We ran HISS on interstitial C near the interface of nitrided SiO2 on the polar faces of 4H-SiC (0.4 Å into the 4H-SiC from interface 1, the Si face, (0001), of 4H-SiC against nitrided SiO2, bonded to 4 Si at charge +2, bonded to 4 Si at charge -2) (remark: one site in one model; the defect moves or rebonds away from this site; a charge may be bound only by the small cell; its depth differs with its charge; the same calculation in HSE06 missed its lab check) and found that its (+2/+1) charge transition level above the VBM of 4H-SiC is 0.82 eV.
We ran TASK on a near-interface V_Si at Al2O3/4H-SiC(0001) (Si-terminated (0001) 4H-SiC/Al2O3 interface 1, site 5.9 Å from it on the 4H-SiC side, bonded to 4 C) (remark: one site in one model; a metastable level in HSE06; the defect moves or rebonds away from this site; the same calculation in HSE06 missed its lab check) and found that its (+1/-1) charge transition level above the VBM of 4H-SiC is 1.42 eV.